Simulation summary

| compound | space group | system | method | remark | result |
|---|---|---|---|---|---|
| orthorhombic Ag₄Au₃ | Immm | (010) slab, film thickness 6.1 Å | HSE06 hybrid DFT | doubtful | near-Fermi-level density of states (DOS, window half-width ≈ 0.2 eV) 0.308 states/eV per atom |
| hexagonal Ge₂La₃PdSn₃ | P6̄2m | (101̄0) slab, film thickness 13.2 Å | DFT (PBEsol) | doubtful: the cells may differ in a second way, such as a distortion that only some of them made, so their differences needn't come from the stated change | near-Fermi-level density of states (DOS, window half-width ≈ 0.2 eV) 0.508 states/eV per atom |
| CuP₄ | - | film, in (010) orientation,, approx. thickness 7 Å, Sb instead of the outermost P | DFT-LDA | - | near-Fermi-level density of states (DOS, window half-width ≈ 0.2 eV) 0.397 states/eV per atom |
| tetragonal Ba₂O | P4/nmm | (100) slab, film thickness 7.6 Å | HSE06 hybrid DFT | - | near-Fermi-level density of states (DOS, window half-width ≈ 0.2 eV) 0.786 states/eV per atom |
| D019 trinickel aluminide | - | (0001) slab, film thickness 8.1 Å | DFT (PBEsol) | - | near-Fermi-level density of states (DOS, window half-width ≈ 0.2 eV) 1.157 states/eV per atom; spin polarization P close to the Fermi level -48.88 %; maximum local spin moment 0.253 μ_B |
| tetragonal In₂Ir₂La | I4/mmm | - | HSE06 hybrid DFT | - | near-Fermi-level density of states (DOS, window half-width ≈ 0.2 eV) 0.560 states/eV per atom |
| monoclinic Cu₇Pt₅ | C2/m | (010) slab, film thickness 8.1 Å | HSE06 hybrid DFT | - | near-Fermi-level density of states (DOS, window half-width ≈ 0.2 eV) 0.291 states/eV per atom |
| rock-salt americium phosphide | - | (110) slab, film thickness 8.0 Å | DFT (PBEsol) | doubtful | near-Fermi-level density of states (DOS, window half-width ≈ 0.2 eV) 1.348 states/eV per atom |
| tetragonal BaGe₂PdSi | I4mm | (100) slab, film thickness 9.0 Å | v2-sregTM | - | near-Fermi-level density of states (DOS, window half-width ≈ 0.2 eV) 0.438 states/eV per atom |
| monoclinic C₂NY₆ | C2/m | (010) slab, film thickness 7.1 Å | r2SCAN+SOC | - | near-Fermi-level density of states (DOS, window half-width ≈ 0.2 eV) 0.904 states/eV per atom |
| tetragonal Co₂CuPt₃ | P4/mmm | (101) slab, film thickness 7.8 Å | AM05 | - | near-Fermi-level density of states (DOS, window half-width ≈ 0.2 eV) 1.119 states/eV per atom; spin polarization P close to the Fermi level -56.12 %; maximum local spin moment 2.022 μ_B |
| orthorhombic SrZn | Pnma | (001) slab, film thickness 9.3 Å | r2SCAN meta-GGA | - | near-Fermi-level density of states (DOS, window half-width ≈ 0.2 eV) 0.837 states/eV per atom |